Calculated properties

- Ti$_{5}$C$_{4}$O(001) slab (Immm, #71), thickness t = 7.6 Å: DFT (LDA) work function φ 3.87 eV
- ZrAg$_{2}$(100) slab (I4/mmm, #139), thickness t = 7.0 Å: r2SCAN+SOC work function φ 3.72 eV
- WMoCr(100) slab (P4/nmm, #129), thickness t = 6.1 Å: DFT (r2SCAN) work function φ 3.95 eV
- WGe2 (I4/mmm), (101) surface, 15.3 Å film: DFT (r2SCAN) work function φ 4.94 eV
- Ni$_{3}$Sn$_{2}$(10$\bar{1}$1) slab (R$\bar{3}$m, #166), thickness t = 17.6 Å: hybrid DFT (HSE06) work function φ 4.46 eV
- RuCuAl$_{2}$(110) slab (Fm$\bar{3}$m, #225), thickness t = 8.4 Å: rev-vdW-DF2 work function φ 4.91 eV
- Ti$_{2}$Bi(100) slab (I4/mmm, #139), thickness t = 10.2 Å: DFT (LDA) work function φ 4.23 eV
- Ir2NiO6 (P42/mnm), (001) surface, 18.5 Å film: BEEF-vdW work function φ 6.15 eV
- Ag$_{3}$O$_{4}$ (trisilver tetroxide) (P2$_{1}$/c, #14), (010) facet, thickness t = 9.2 Å: DFT (PBEsol) work function φ 6.14 eV
- NiSeS (P213), (001) surface, 11.3 Å film: DFT (PBEsol) work function φ 4.90 eV
- Hf$_{2}$NbAg(110) slab (P4/mmm, #123), thickness t = 7.1 Å: r2SCAN+D3(BJ)+SOC work function φ 4.23 eV
- MnNi$_{3}$(100) slab (I4/mmm, #139), thickness t = 8.8 Å: DFT (r2SCAN) work function φ 4.51 eV
- Pd$_{2}$Sn$_{3}$(0001) slab (P6$_{3}$/mmc, #194), thickness t = 19.5 Å: r2SCAN+SOC work function φ 4.05 eV
- Ta4ZnGaC2 (P-6m2), (11-20) surface, 6.2 Å film: DFT (r2SCAN) work function φ 3.72 eV
- CaSc$_{4}$Zn$_{5}$(101) slab (P4/mmm, #123), thickness t = 9.9 Å: DFT (r2SCAN) work function φ 3.46 eV
- MnCu$_{3}$Al$_{4}$(110) slab (P4/mmm, #123), thickness t = 10.3 Å: HISS work function φ 4.46 eV